{"compound": "α-cristobalite SiO2(101) slab with 0.6 HF nm⁻² adsorbed on its F-covered face (initially 4.9 F nm⁻²)", "system": "1.63 nm² slab cell", "method": "r2SCAN+rVV10", "remark": "a rebuilt layer, which a real surface needn't reach", "E_HOMO of the slab's top half (vs. vacuum level) [eV]": -9.02, "lowest empty level of the top half of the slab, measured from vacuum [eV]": -2.09}
{"compound": "initially bare MgO(100), after replacing 8.5 O per nm² by 2 F each", "system": "1.41 nm² slab cell", "method": "HSE06//r2SCAN+rVV10", "remark": "a rebuilt layer, which a real surface needn't reach", "E_HOMO of the slab's top half (vs. vacuum level) [eV]": -8.29, "lowest empty level of the top half of the slab, measured from vacuum [eV]": -1.41}